## Mo impurity at the (10-11) symmetric tilt boundary with [1-210] tilt axis in hexagonal close-packed Ru, solute concentration at the boundary of 1 atom/0.66 nm²
r2SCAN results
remark: not checked against measurements
free-surface segregation energy from a substitutional site in bulk Ru (negative if bound) (solute at its most stable site on either fracture surface): -0.29 eV